gas-phase reaction Sc(NEtMe)3 + NH3 → Sc(NH2)(NEtMe)2 + HNEtMe; transition-state theory on ωB97M(2)//PBE0-D3(BJ) (remark: not checked against measurements; the saddle lies below the separated products; the reactants first form a complex; the barrier from the reactants' complex may be much higher); log10 of the reaction frequency per molecule (s⁻¹) in 100 Pa of co-reactant at 400 °C 6.5